monoclinic Nb$_{2}$MoTe$_{6}$ (C2/m)
functional: r2SCAN+rVV10
number of electrons in occupied 4d states per Nb atom: 4.3
band center ε_4d − E$_{F}$ of occupied Nb states: -2.54 eV
number of electrons in occupied 4d states per Mo atom: 5.4
band center ε_4d − E$_{F}$ of occupied Mo states: -2.28 eV
number of electrons in occupied 5s states per Te atom: 1.8
band center ε_5s − E$_{F}$ of occupied Te states: -11.36 eV